First-principles data

| Formula | Symmetry | Theory | Remark | Excess enthalpy over a mechanical mixture of P3m1 HgCd2SSe2 and P3m1 HgCd2TeSe2 [meV/atom] |
|---|---|---|---|---|
| Hg2Cd4TeSSe4 | Cm | optB88-vdW | doubtful: it includes the strain energy of another functional's geometry | 0.163 |